DFT results

Within DFT-PBE, tetragonal NiCuAl2 in P4/mmm, #123 is found to have a lowest optical phonon at the zone centre (negative if imaginary) of 145.1 cm⁻¹.

Within MACE-MPA-0 (machine-learned potential), TaVC2 in P-6m2 is found to have a lowest optical phonon at the zone centre (negative if imaginary) of 160.3 cm⁻¹.

Within rigid-ion Morse (force field), SnGe2SiO8 in C2 is found to have a lowest optical phonon at the zone centre (negative if imaginary) of 50.42 cm⁻¹.

cubic Ge4Se3S in Pm-3m, #221 was studied in MACE-MPA-0 (machine-learned potential), where its lowest optical phonon at the zone centre (negative if imaginary) equals -127.0 cm⁻¹.

Within DFT-PBEsol, gamma''-FeN (+0.8% uniaxial strain along [110]) is found to have a lowest optical phonon at the zone centre (negative if imaginary) of 644.2 cm⁻¹.

Within GFN1-xTB (tight binding), monoclinic PbSi2N4 in P2_1/m, #11 is found to have a lowest optical phonon at the zone centre (negative if imaginary) of 54.74 cm⁻¹.

Within SevenNet-l3i5 (machine-learned potential), hexagonal NbB2 is found to have a lowest optical phonon at the zone centre (negative if imaginary) of 336.2 cm⁻¹.

orthorhombic W2MoO9 in Cmmm, #65 was studied in vdW-DF-cx, where its lowest optical phonon at the zone centre (negative if imaginary) equals -369.5 cm⁻¹.

tetragonal LaSc2S4Cl in P4/mmm, #123 was studied in DFT-r2SCAN, where its lowest optical phonon at the zone centre (negative if imaginary) equals 48.51 cm⁻¹.

Within r²SCAN+D3(BJ), Ga2TeSe in P-6m2 (at 4 GPa) is found to have a lowest optical phonon at the zone centre (negative if imaginary) of 32.40 cm⁻¹.

Within PBE+D3(BJ), MoSeTe in R3m (+4.5% shear strain between [1-100] and [11-20]) is found to have a lowest optical phonon at the zone centre (negative if imaginary) of 138.1 cm⁻¹.

Within SevenNet-l3i5 (machine-learned potential), rhombohedral CuScO2 in R3m, #160 is found to have a lowest optical phonon at the zone centre (negative if imaginary) of 101.7 cm⁻¹.

orthorhombic InGaAl2SbAs3 in Amm2, #38 was studied in DFT-PBEsol, where its lowest optical phonon at the zone centre (negative if imaginary) equals -71.72 cm⁻¹.

CsCl-type SiRu (+1.6% biaxial strain in the (001) plane) was studied in PET-OMat-S (machine-learned potential), where its lowest optical phonon at the zone centre (negative if imaginary) equals 208.7 cm⁻¹.

Within DFT (LDA), Y3TlP4 in Pm-3m is found to have a lowest optical phonon at the zone centre (negative if imaginary) of 19.69 cm⁻¹.

Within Stillinger-Weber (force field), trigonal HgZnSeTe in P3m1, #156 (+3% biaxial strain in the (11-20) plane, other dimensions held) is found to have a lowest optical phonon at the zone centre (negative if imaginary) of 55.60 cm⁻¹.

Within MACE-MPA-0+D3(BJ) (machine-learned potential), trigonal MoSSe in P-3m1, #164 is found to have a lowest optical phonon at the zone centre (negative if imaginary) of 20.12 cm⁻¹.

rhombohedral In5PAs2Sb2 in R3m, #160 was studied in PET-MAD-S 1.6 (machine-learned potential), where its lowest optical phonon at the zone centre (negative if imaginary) equals 28.52 cm⁻¹.

Within PET-OMAD-S (machine-learned potential), a sheet of TaSe2 (on the lattice of TaS2) is found to have a lowest optical phonon at the zone centre (negative if imaginary) of 152.5 cm⁻¹.

Within DFT-PBEsol, rhombohedral K4ZnP2 in R-3m, #166 (+1.5% biaxial strain in the (0001) plane) is found to have a lowest optical phonon at the zone centre (negative if imaginary) of 49.67 cm⁻¹.

Within MACE-MPA-0 (machine-learned potential), trigonal Ga3P2As in P3m1, #156 (on the lattice of In3P2As) is found to have a lowest optical phonon at the zone centre (negative if imaginary) of 65.75 cm⁻¹.

CdI2-type MgBr2 in P-3m1 (+1% biaxial strain in the (0001) plane, other dimensions held) was studied in DFT (LDA) (remark: doubtful), where its lowest optical phonon at the zone centre (negative if imaginary) equals 100.0 cm⁻¹.

Within MACE-MPA-0 (machine-learned potential), rhombohedral Sc3InO6 in R3, #146 is found to have a lowest optical phonon at the zone centre (negative if imaginary) of 158.5 cm⁻¹.

Within DFT (LDA), rhombohedral YAlO3 in R-3c, #167 is found to have a lowest optical phonon at the zone centre (negative if imaginary) of 29.29 cm⁻¹.